Formula  Space group  System  Theory  Result
TiSi2 (titanium disilicide)  Cmcm  nitrogen interstitial defect, ground-state configuration, N adjacent to 3 Si and 2 Ti  r2SCAN  energy quantum of the softest of the three localised nitrogen vibrations with the host held fixed 56 meV; N LVM energy (middle of 3 modes, fixed host) 79 meV; vibrational quantum hν of N in a rigid host (stiffest of three modes) 86 meV
WC (tungsten carbide)  P-6m2  N_i migration, N on the C site with that atom kicked out in the ground state, at the highest saddle point for 3D diffusion, where N has 1 C and 1 W neighbors  r2SCAN  energy ħω of the lower of the two N modes transverse to the diffusion path (frozen lattice) 65 meV; energy ħω of the higher of the two N modes transverse to the diffusion path (frozen lattice) 124 meV